Formula  Case  Method  Remark  Result
Rh (single atom) / pristine free-standing graphene  at the highest point of the minimum-energy path through the sheet  r²SCAN+rVV10  -  perpendicular distance from the mid-plane of the sheet 0.47 Å; net atomic charge of Rh from Bader analysis 0.64 e; Hirshfeld moment on Rh 0.94 μ_B; total magnetization 3 μ_B; shortest Rh-C distance 1.92 Å; energy penalty for distorting the sheet 13.61 eV
Mn (single atom) / free-standing pristine 1L 1T-ZrS2  adatom at its binding site  r²SCAN+rVV10  this method missed its lab check  perpendicular distance from the mid-plane of the sheet 2.26 Å
single K adatom on a free-standing pristine 1H-WSe2 monolayer  adatom at its binding site  r²SCAN+rVV10  this method missed its lab check  perpendicular distance from the mid-plane of the sheet 4.20 Å
one Ti atom on free-standing graphene with a divacancy rebuilt as three pentagons and three heptagons  where it lands  r²SCAN+rVV10  this method missed its lab check  perpendicular distance from the mid-plane of the sheet 1.51 Å
single Al adatom on free-standing pristine graphene under 2% biaxial tensile strain  at the highest point of the minimum-energy path through the sheet  r²SCAN+rVV10  -  perpendicular distance from the mid-plane of the sheet 1.17 Å; net atomic charge of Al from Bader analysis 2.04 e; Hirshfeld moment on Al 0.40 μ_B; total magnetization 1 μ_B; shortest Al-C distance 1.89 Å; energy penalty for distorting the sheet 11.95 eV
one Li atom on free-standing pristine monolayer 1H-WS2  where it lands  r²SCAN+rVV10  this method missed its lab check  perpendicular distance from the mid-plane of the sheet 3.04 Å
isolated Fe atom on substrate-free 1H-MoS2 single layer with a through-thickness S divacancy, one S atom missing from each face at the same lateral site  adatom at its binding site  r²SCAN+rVV10  this method missed its lab check  perpendicular distance from the mid-plane of the sheet 1.81 Å
one Nb atom on free-standing monolayer h-BN with a four-atom hole (one N and its three neighbours) whose 6 rim atoms are replaced by O  where it lands  r²SCAN+rVV10  this method missed its lab check  perpendicular distance from the mid-plane of the sheet 1.96 Å